Computed values

ordered CdTe0.25S0.75 [R3m] was studied in DFT (r2SCAN), where its shear modulus equals 16 GPa and its Young's modulus equals 44 GPa. BaB2S4 [Cc] was studied in DFT (r2SCAN), where its shear modulus equals 17 GPa and its Young's modulus equals 44 GPa. Within DFT (r2SCAN), Zr3Sc2N4 [C2/m] is found to have a shear modulus of 131 GPa and a Young's modulus of 321 GPa. tetragonal TlSe [I4/mcm] was studied in r2SCAN+rVV10, where its shear modulus equals 15 GPa and its Young's modulus equals 40 GPa. Within DFT (r2SCAN), Sn2Zn2Sb3P [C2] is found to have a shear modulus of 30 GPa and a Young's modulus of 76 GPa. KGd2AgS4 [Cmcm] was studied in DFT (r2SCAN), where its shear modulus equals 28 GPa and its Young's modulus equals 71 GPa. K6Co2O7 [P21/c] was studied in r2SCAN+U, where its shear modulus equals 19 GPa and its Young's modulus equals 49 GPa. chalcopyrite cadmium silicon arsenide was studied in DFT (r2SCAN), where its shear modulus equals 35 GPa and its Young's modulus equals 89 GPa.